According to PBEsol + dilute-defect thermodynamics, Al5Mo [R-3c] (0.2 at.% excess Mo) (remark: the same calculation in r2SCAN missed its lab check on diffusion in compounds) has an in-plane (⟂ c) effective diffusion activation energy at 300 °C, Al vacancy mechanism, including formation and migration terms of 1.00 eV, an E_a = E_f + E_m for diffusion in the ab plane mediated by Al antisite-vacancy pairs at 300 °C, effective value of 9.82 eV, an E_a = E_f + E_m for diffusion in the ab plane mediated by Mo antisite-vacancy pairs at 300 °C, effective value of 2.11 eV and an effective activation energy for Al interstitial-mediated diffusion in the basal plane at 300 °C (formation + migration) of 5.11 eV.
According to r²SCAN + dilute-defect thermodynamics, Al3V [#139] (D0_22 structure, 0.2 at.% excess Al) (remark: this method missed its lab check on diffusion in compounds) has an effective activation energy of Al vacancy diffusion along the c axis at 300 °C (formation + migration) of 3.67 eV.
According to r²SCAN + dilute-defect thermodynamics, HfAl [#63] (0.2 at% Al above stoichiometry) (remark: this method missed its lab check on diffusion in compounds) has an effective activation energy of Al vacancy diffusion along the c axis at 300 °C (formation + migration) of 3.99 eV, an effective activation energy of Hf vacancy diffusion along the c axis at 300 °C (formation + migration) of 4.17 eV, an apparent c-axis diffusion activation energy at 300 °C, Hf antisite–vacancy complex mechanism, formation plus migration of 6.34 eV, an apparent activation energy for diffusion parallel to c by the Al interstitial mechanism at 300 °C, formation and migration energies combined of 4.13 eV and an apparent activation energy for diffusion parallel to c by the Hf interstitial mechanism at 300 °C, formation and migration energies combined of 6.11 eV.
According to PBEsol + dilute-defect thermodynamics, OsAl [#221] (0.2 at% Os above stoichiometry) (remark: the same calculation in r2SCAN missed its lab check on diffusion in compounds) has an apparent activation energy for diffusion by the Al vacancy mechanism at 300 °C, including vacancy formation and migration of 4.73 eV, an apparent activation energy for diffusion by the Os vacancy mechanism at 300 °C, including vacancy formation and migration of 5.05 eV, a Q_eff (300 °C, Al antisite-vacancy pair, formation + migration) of 6.97 eV and an apparent activation energy for interstitial-mediated diffusion at 300 °C, Os interstitial, formation plus migration of 5.96 eV.
According to PBEsol + dilute-defect thermodynamics, CuAl2 [I4/mcm] (0.2 at.% excess Cu) (remark: the same calculation in r2SCAN missed its lab check on diffusion in compounds) has an in-plane (⟂ c) effective diffusion activation energy at 300 °C, Al vacancy mechanism, including formation and migration terms of 1.67 eV, an in-plane (⟂ c) effective diffusion activation energy at 300 °C, Cu vacancy mechanism, including formation and migration terms of 2.71 eV, an E_a = E_f + E_m for diffusion in the ab plane mediated by Al antisite-vacancy pairs at 300 °C, effective value of 4.12 eV, an effective activation energy for Al interstitial-mediated diffusion in the basal plane at 300 °C (formation + migration) of 2.60 eV and an effective activation energy for Cu interstitial-mediated diffusion in the basal plane at 300 °C (formation + migration) of 2.00 eV.
According to RPBE + dilute-defect thermodynamics, Zr3Al [#221] (0.2 at% Al above stoichiometry) (remark: the same calculation in r2SCAN missed its lab check on diffusion in compounds) has an apparent activation energy for diffusion by the Al vacancy mechanism at 300 °C, including vacancy formation and migration of 4.79 eV, an apparent activation energy for diffusion by the Zr vacancy mechanism at 300 °C, including vacancy formation and migration of 2.76 eV, a Q_eff (300 °C, Al antisite-vacancy pair, formation + migration) of 2.63 eV, an apparent activation energy for interstitial-mediated diffusion at 300 °C, Al interstitial, formation plus migration of 3.19 eV and an apparent activation energy for interstitial-mediated diffusion at 300 °C, Zr interstitial, formation plus migration of 4.95 eV.
At the r²SCAN + dilute-defect thermodynamics level, Cu2Al3 [#164] (0.2 at% Al above stoichiometry) (remark: this method missed its lab check on diffusion in compounds) shows an effective activation energy of Al vacancy diffusion along the c axis at 300 °C (formation + migration) of 1.39 eV and an apparent activation energy for diffusion parallel to c by the Al interstitial mechanism at 300 °C, formation and migration energies combined of 2.09 eV.
At the RPBE + dilute-defect thermodynamics level, Ni2Al3 [#164] (0.2 at% Ni above stoichiometry) (remark: the same calculation in r2SCAN missed its lab check on diffusion in compounds) shows an effective activation energy of Al vacancy diffusion along the c axis at 300 °C (formation + migration) of 3.15 eV and an effective activation energy of Ni vacancy diffusion along the c axis at 300 °C (formation + migration) of 3.62 eV.
At the RPBE + dilute-defect thermodynamics level, Al2Y [Fd-3m] (0.2 at.% excess Y) (remark: the same calculation in r2SCAN missed its lab check on diffusion in compounds) shows an apparent activation energy for diffusion by the Al vacancy mechanism at 300 °C, including vacancy formation and migration of 1.74 eV, an apparent activation energy for diffusion by the Y vacancy mechanism at 300 °C, including vacancy formation and migration of 3.33 eV, a Q_eff (300 °C, Al antisite-vacancy pair, formation + migration) of 7.54 eV, a Q_eff (300 °C, Y antisite-vacancy pair, formation + migration) of 1.78 eV, an effective activation energy for divacancy-mediated diffusion at 300 °C (formation + migration) of 4.24 eV and an apparent activation energy for interstitial-mediated diffusion at 300 °C, Al interstitial, formation plus migration of 4.37 eV.
According to PBEsol + dilute-defect thermodynamics, Al3Ni [Pnma] (0.2 at.% excess Ni) (remark: the same calculation in r2SCAN missed its lab check on diffusion in compounds) has a Q_eff for Al vacancy-mediated diffusion, ∥ b, 300 °C (E_f + E_m) of 1.85 eV, a Q_eff for Ni vacancy-mediated diffusion, ∥ b, 300 °C (E_f + E_m) of 4.13 eV, an effective activation energy for diffusion via Al interstitials along the b axis at 300 °C (formation + migration) of 2.76 eV and an effective activation energy for diffusion via Ni interstitials along the b axis at 300 °C (formation + migration) of 1.16 eV.
At the PBEsol + dilute-defect thermodynamics level, Cu3Al [Pmmn] (0.2 at.% excess Al, with the a axis shorter than b) (remark: the same calculation in r2SCAN missed its lab check on diffusion in compounds) shows an apparent activation energy for a-axis diffusion by the Al vacancy mechanism at 300 °C, vacancy formation plus migration of 2.86 eV, an apparent activation energy for a-axis diffusion by the Cu vacancy mechanism at 300 °C, vacancy formation plus migration of 1.83 eV, an Arrhenius activation energy of D_a for the Cu antisite-vacancy pair at 300 °C, including defect formation and migration of 3.42 eV and an effective activation energy for Cu interstitial-mediated diffusion along the a axis at 300 °C (formation + migration) of 3.41 eV.
At the PBEsol + dilute-defect thermodynamics level, CuAl [#12] (0.2 at.% excess Al, monoclinic angle β = 125°) (remark: the same calculation in r2SCAN missed its lab check on diffusion in compounds) shows an effective activation energy of Al vacancy diffusion along the c axis at 300 °C (formation + migration) of 2.21 eV, an effective activation energy of Cu vacancy diffusion along the c axis at 300 °C (formation + migration) of 1.43 eV, an apparent activation energy for diffusion parallel to c by the Al interstitial mechanism at 300 °C, formation and migration energies combined of 1.77 eV and an apparent activation energy for diffusion parallel to c by the Cu interstitial mechanism at 300 °C, formation and migration energies combined of 2.39 eV.
At the r²SCAN + dilute-defect thermodynamics level, Al3Zr [#139] (off-stoichiometric, +0.2 at.% Al, Strukturbericht D0_23) (remark: this method missed its lab check on diffusion in compounds) shows an in-plane (⟂ c) effective diffusion activation energy at 300 °C, Al vacancy mechanism, including formation and migration terms of 3.10 eV, an in-plane (⟂ c) effective diffusion activation energy at 300 °C, Zr vacancy mechanism, including formation and migration terms of 3.68 eV, an E_a = E_f + E_m for diffusion in the ab plane mediated by Zr antisite-vacancy pairs at 300 °C, effective value of 7.04 eV, an effective activation energy for Al interstitial-mediated diffusion in the basal plane at 300 °C (formation + migration) of 2.37 eV and an effective activation energy for Zr interstitial-mediated diffusion in the basal plane at 300 °C (formation + migration) of 7.19 eV.